{"compound": "(11-20) MoRuIrO6 surface", "space_group": "P3m1", "system": "6.9 Å slab", "method": "r²SCAN+rVV10", "remark": "doubtful", "magnetic moment per atom [μB/atom]": 0.1}
{"compound": "ZrMoTe4", "space_group": "Cm", "method": "rVV10", "density of electronic states g(E) within roughly 0.2 eV on either side of the Fermi level [states/eV per atom]": 0.672}
{"compound": "In2Ga4PAs5", "space_group": "Cm", "system": "lead incorporated on the indium sublattice (next to 2 As and 2 P), 1-in-6 replacement", "method": "HSE06", "computed width of the largest electronic gap close to EF [eV]": 0.449, "computed energy gap between occupied and unoccupied states [eV]": 0.000}
{"compound": "LiMnAsO5", "space_group": "P-1", "system": "neutral arsenic-on-manganese antisite defect (site 1 of 2), 32-atom cell, chemical potentials of the pure elements", "method": "r2SCAN", "remark": "doubtful: two programs disagree under PBEsol", "formation energy [eV]": 2.1}
{"compound": "Ca2NiC2", "space_group": "P-3m1", "system": "(010) surface, 6.6 Å film", "method": "r2SCAN", "density of electronic states g(E) within roughly 0.2 eV on either side of the Fermi level [states/eV per atom]": 0.404}
{"compound": "YRhZn2Cd2", "space_group": "Imm2", "method": "LDA", "remark": "doubtful: the cell and its end members may not have kept one structure", "ΔE_mix vs. F-43m YRhZn4 and F-43m YRhCd4 [meV atom⁻¹]": 39.98}
{"compound": "(100) Ir2CoNi surface", "space_group": "I-4m2", "system": "7.2 Å slab", "method": "MACE-MPA-0 (machine-learned potential)", "E_surf [J/m2]": 2.5}
{"compound": "Cs2NiCl5", "space_group": "I4mm", "system": "neutral chlorine vacancy (site 2 of 2), 32-atom simulation cell", "method": "HSE06", "remark": "doubtful", "computed width of the largest electronic gap close to EF [eV]": 1.571}